First-principles data

According to Tersoff (force field), ordered Ge0.75Si0.25 [P3m1, no. 156] (under biaxial strain of -0.75% in the (0001) plane) has a V/N of 21.7 Å³/atom.

At the rev-vdW-DF2 level, PtPd2 [I4/mmm, no. 139] shows a N(E) within ~0.2 eV of EF of 2.082 states/eV per atom.

At the MACE-MPA-0 (machine-learned potential) level, Au2CuInSn4 [P2/m, no. 10] (under uniaxial strain of +1.5% in the [100] direction) shows a strain-induced change in total energy of 0.876 meV per atom and a stress along the uniaxial loading direction (positive for tension) of 0.751 GPa.

According to HSE06@PBE, MgBeS4 [P21/c] has a computed minimum direct energy gap of 3.193 eV.

According to DFT (PBE), Cd2AsCl [P3m1, no. 156] has a lowest ω_opt(Γ) (< 0 if imaginary) of 29.22 cm-1.

At the DFT (PBE) level, AlZn [Pmma, no. 51] shows a V/N of 16.2 Å³/atom.

At the DFT (PBE) level, Cu2PbGeO4 [P-3m1, no. 164] (4 GPa) shows a computed bandgap of 0.00 eV.

At the DFT (r2SCAN) level, GeTiO4 [P63mc] shows an effective mass of electrons of 4.24 mₑ.

At the PBE+U level, Eu4Co3Ga16 [P4/mmm] shows a V/N of 18.7 Å³/atom.

At the DFT (PBE) level, Ba2ScNbO6 [Amm2, no. 38] shows a V/N of 14.6 Å³/atom.

At the PBE+U level, Li2MnInF7 [Imma, no. 74] shows a cell length a of 7.875 Å, a lattice parameter b of 10.83 Å and a cell length c of 7.164 Å.

At the DFT (PBE) level, ordered Nb0.5Ta0.5C [R-3m, no. 166] (using the HfTaC2 cell parameters) shows a N(E) within ~0.2 eV of EF of 0.354 states/eV per atom and an average Fermi velocity of 7.146 10⁵ m/s.

At the HSE06@PBE level, Li2CdZnP2 [R3m, no. 160] shows a computed bandgap of 1.83 eV.

According to HSE06@PBE, LaH2F [P6/mmm, no. 191] (under uniaxial strain of -3% in the [11-20] direction) has a computed bandgap of 3.08 eV.

According to GLLB-SC, a 2D form of Ga3TeSeS (biaxial strain ε∥ = +0.75%) has a hole conductivity effective mass (directional harmonic mean) of 2.676 mₑ.

According to MACE-MPA-0 (machine-learned potential), TiNb3C2N2 [P-6m2, no. 187] has an elastic stiffness coefficient c44 of 127.1 GPa.

At the DFT (PBE) level, Bi2O2Se [I4/mmm, no. 139] shows a lowest ω_opt(Γ) (< 0 if imaginary) of 22.76 cm-1.

According to DFT (PBE), Si2CGe [P-4m2, no. 115] (under biaxial strain of +1% in the (001) plane) has a N(E) within ~0.2 eV of EF of 0.168 states/eV per atom, a strain-induced change in total energy of 1.404 meV per atom and a mean biaxial stress (tension positive) of 1.458 GPa.

At the DFT (PBE) level, WCoNiSi6 [P3m1, no. 156] (2.5 GPa) shows a V/N of 13.8 Å³/atom.

At the DFT (PBE) level, a 2D form of HfS2 shows a mean in-plane stiffness (2D Young's modulus) of 78.26 N/m.

According to PET-OMAD-S (machine-learned potential), Ge7C [C2/m, no. 12] (under biaxial strain of +2.25% in the (001) plane) has a strain-induced change in total energy of 9.787 meV per atom and a mean biaxial stress (tension positive) of 3.426 GPa.

According to PW91, Pd2GeBi [Cm, no. 8] (under uniaxial strain of +1% in the [100] direction) has a N(E) within ~0.2 eV of EF of 0.356 states/eV per atom.

At the optB88-vdW level, ordered GaP0.5Sb0.5 [P-4m2, no. 115] (using the Ga2AsSb cell parameters) (remark: without LO-TO splitting) shows a highest phonon wavenumber at q = 0 (without LO–TO splitting) of 287 cm-1.

At the DFT (PBE) level, HfZrGe2O8 [P2, no. 3] ([010], [001] shear strain component = +3.38%) shows a computed bandgap of 3.07 eV.